Computed values

Compound & Case & Theory & Remark & Result \\
\hline
elementary step SiH(CH3)3* → SiH(CH3)2* + CH3* on Mo(110) at an F precoverage of 10.7 nm⁻² & supercell area of 1.12 nm² & RPBE//rev-vdW-DF2 & the layer rearranges into a higher form than its reference, and a lower one may exist; the layer has a lower arrangement that the search missed; only an estimate, as no saddle converged & forward activation barrier from the adsorbed reactant 2.06 eV \\
H abstraction from the hfac ligand, Rh(hfac)(CO)2* → Rh(CF3C(O)CC(CF3)O)(CO)2* + H*, on NH-covered Rh(111) (5.7 nm⁻²) & 1.57 nm² cell, hfac: hexafluoroacetylacetonate & rev-vdW-DF2 & this method missed its lab check on clean surfaces' barriers; the barrier may be too high, as the path starts above the reactants' lowest state & forward activation barrier from the adsorbed reactant 2.02 eV; TS energy vs. gas-phase reactant -0.73 eV; transition-state destabilisation relative to the clean surface, both energies referenced to the gas (positive = less stable) 1.29 eV \\
elementary step CHCHCC(O)CH2CH2CC* + * → CCHCC(O)CH2CH2CC* + H* on Ir(100) & - & optB88-vdW//rev-vdW-DF2 & the same calculation in rev-vdW-DF2 missed its lab check & forward activation barrier from the adsorbed reactant 1.25 eV \\
Ru(acac)2(CO)2* → Ru(acac)(CO)2* + acac* (acac = acetylacetonate) on Ru(10-15) with a preadsorbed B layer of 10.6 per nm² & 1.69 nm² cell, acac: acetylacetonate & r²SCAN+rVV10//rev-vdW-DF2 & the same calculation in rev-vdW-DF2 missed its lab check on clean surfaces' barriers; the surface itself rearranges; the barrier may be too high, as the path starts above the reactants' lowest state; the search may have missed a lower arrangement of the layer; DFT didn't follow the whole path & forward activation barrier from the adsorbed reactant 0.58 eV \\